mBJ run on 15R-ZnS, -1.2% [11-20] uniaxial strain finished: hole effective mass mh* harmonically averaged over directions = 0.672 m0; vs measured: unstrained ZnS (phase not stated): hole mass 0.58 m_e (300 K, zincblende and wurtzite not distinguished)
DFT-PBE run on MnO (space group I-4m2) (remark: doubtful) finished: near-Fermi-level density of states (DOS, window half-width ≈ 0.4 eV) = 0.062 states/eV per atom
PET-MAD-S 1.6 (machine-learned potential) run on AlCu2Ag (space group F-43m) finished: average volume per atom = 13.6 A^3/atom
SevenNet-0 (machine-learned potential) run on Al2ScYN4 (space group C2) finished: average volume per atom = 11.2 A^3/atom
GLLB-SC run on Li2PbHfSe4 (space group Pmm2), at 3 GPa (remark: doubtful) finished: hole effective mass mh* harmonically averaged over directions = 0.586 m0
DFT-PBE run on NbTiCaBaO6 (space group P4mm), under 15 GPa finished: cell parameter a = 3.925 angstrom, c lattice constant = 7.828 angstrom, calculated density = 5.704 g/cm^3, mean NN distance = 2.087 angstrom, shortest bond length from Ba to its first coordination sphere = 2.775 angstrom, longest Ba–neighbour distance in the first coordination sphere = 2.869 angstrom
DFT-PBE run on YGa2N3 (space group P3m1) finished: hole effective mass mh* harmonically averaged over directions = 2.448 m0
DFT-PBEsol run on MnFe7 (space group Cmmm), +0.5% biaxial strain in the (010) plane finished: net magnetic moment μ = 1.96 μ_B/atom